Computed values

HSE06 on r2SCAN geometries gives an O atom (neighbours Ga at 1.84 Å (which has 4 O), Ga at 1.86 Å (3 O), In at 2.30 Å (6 O); 2.48 Å from the defect) at an O vacancy (charge +1; the missing O was bonded to 2 Ga and 3 Zn; nearest metals Ga at 1.6 Å, Zn at 2.3 Å, Zn at 2.4 Å, Ga at 2.4 Å and Zn at 2.4 Å) in a-InGaZnO₄ at a low density of 5.53 g/cm³ (remark: not checked against measurements; a learned potential made the glass; this form is never the stable one in HSE06) a ¹⁷O isotropic hfcc of -61.0 MHz, a smallest-magnitude ¹⁷O A-tensor principal component of -47.9 MHz, an intermediate-magnitude principal value of the ¹⁷O hyperfine tensor of -48.6 MHz and a principal ¹⁷O hyperfine coupling constant of largest magnitude of -86.5 MHz.